DFT results

DFT (r2SCAN) gives ThSiSe (space group I4/mmm, #139) an elastic shear modulus of 59.0 GPa, an E of 147 GPa, a Poisson's ratio of 0.24, a D_calc of 7.92 g/cc, a bulk modulus −V(∂P/∂V) of 95.2 GPa and a Ranganathan–Ostoja-Starzewski anisotropy index of 0.14. Measurements on ThSiSe (tetragonal, P4/nmm) find a density of 7.96 g/cm³ (directly measured density).
DFT (r2SCAN) predicts that Sc2La2CSb2 (space group I4/mmm, #139) has an elastic shear modulus of 44.8 GPa, an E of 112 GPa, a Poisson's ratio of 0.25, a D_calc of 5.93 g/cc, a bulk modulus −V(∂P/∂V) of 74.0 GPa and a Ranganathan–Ostoja-Starzewski anisotropy index of 1.0.